DFT results

r²SCAN+SOC predicts that Mo substituting for W (site 2 of 2) in W2Ru3Co3 (space group P-6m2) (1 in 6) has a density of states within about 0.4 eV of the Fermi energy of 0.827 states/eV per atom.
rev-vdW-DF2 predicts that a neutral Ca vacancy in CaPd2Sn (space group P63/mmc) (32-atom cell) has a density of states within about 0.4 eV of the Fermi energy of 0.501 states/eV per atom.
r²SCAN+SOC predicts that a MoW<sub>2</sub>(001) slab (space group I4/mmm) (9.4 Å thick film) has a work function φ of 4.12 eV.
DFT-r2SCAN predicts that the point defect As<sub>Ga</sub><sup>0</sup> (site 3 of 5) in Al<sub>3</sub>As<sub>8</sub>Ga<sub>5</sub> (space group R3m) (48-atom supercell) has an average displacement of first-nearest-neighbor atoms away from the defect site of 0.142 Å and a largest host-atom relaxation distance of 0.220 Å.
DFT-PBEsol gives an AlAsCdSe(11-20) slab (space group R3m) (8.2 Å thick film) an EA of 3.96 eV.
TASK predicts that Se substituting for Cl in Ag2ZnCl4 (space group I-4) (12.5% Se) has a total magnetization of the cell of 0.996 μB.
DFT-HSE06 gives the point defect Au<sub>Pt</sub> (12-fold site) in Pt<sub>5</sub>Sn<sub>2</sub> (space group P4/mmm) (sublattice concentration 1/20) a density of states within about 0.4 eV of the Fermi energy of 0.182 states/eV per atom.
HSE12 gives a Pd<sub>2</sub>Sc<sub>3</sub>(100) slab (space group P4/mbm) (10.9 Å thick film) a density of states within about 0.2 eV of the Fermi energy of 0.480 states/eV per atom.